DFT results

Calculations on CsBa14GdNi16O32 (space group Pm) with r2SCAN+U (remark: the magnetic order is undecided) yield a largest local moment of 6.88 Bohr magnetons, a μ_0M_s of 0.06 T and a ferromagnetic stabilization energy relative to the lowest competing magnetic order of 0.0 meV per magnetic atom. With r2SCANh, we obtain for Cu12Hg5BeIn12S30 (space group Cm) an enthalpy of formation of -0.61 eV atom⁻¹. Calculations on the (100) facet of Pd6PtAu2Hg9 (space group Cmmm) with r2SCAN yield an E_surf of 0.75 J m⁻². Calculations on Li3TaO4 (lithium orthotantalate) (space group C2/m) (elements: metals) with r2SCAN yield a lowest antisite pair formation energy of 1.54 eV. With r2SCAN, we obtain for ScIn5GaAl5O18 (space group Cm) a shear modulus of 72 GPa and a Young's modulus E of 189 GPa. Calculations on Ca2Ta4C5 (space group P-3m1) with r2SCAN yield a V/N of 13.7 A^3/atom. Calculations on Ho2O2Te (space group I4/mmm) with r2SCAN+rVV10 yield a V/N of 18.5 A^3/atom. Calculations on PdCu5Au6 (space group P4/mmm) with r2SCAN yield an enthalpy of formation of -0.07 eV atom⁻¹.